First-principles data

- pristine α-Al2O3(1-102), ordered monolayer of the sulfonic acid C12H26O3S (R-SO3H → RSO3* + H*, R = dodecyl, H* on a surface anion), 4.11 molecules per square nanometre, with 1 in the computational cell: rev-vdW-DF2 (remark: this kind of calculation missed its lab check) adlayer thickness from the outermost atom of the uncoated surface to that of the adsorbates, disregarding hydrogen 14.0 angstrom